Simulation summary

Q: What does r2SCAN + T-matrix and Boltzmann transport give for B at an interstitial site in rutile germanium oxide (P4_2/mnm) (defects of charge +3, no scattering by free electrons or holes, mean over crystal directions) (remark: this method missed its lab check on dopants that give free carriers; the defect's scattering is probably a little low)?
A: The critical defect concentration for a 10% drop in κL at room temperature is 2e+19 cm^-3 and the critical defect concentration for a 50% drop in κL at room temperature is 2.9e+20 cm^-3.

Task: estimate the PBEsol (partly with r2SCAN force constants) + T-matrix and Boltzmann transport result for Zn replacing Si in 4H-carborundum (P6_3mc) (4H phase, defect on the Si h site, charge state -1, 1 unpaired spin, without free-carrier scattering, orientationally averaged) (remark: the same calculation in r2SCAN missed its lab check on dopants that give free carriers; the defect's scattering is probably a little low; leaves out scattering by the defect's spin or reorientation; rough, as its electronic state depends on the k-points; sensitive to a small gap between the defect's levels).
Answer: critical defect concentration for a 10% drop in κL at room temperature 1.9e+18 cm^-3 and critical defect concentration for a 50% drop in κL at room temperature 4.9e+19 cm^-3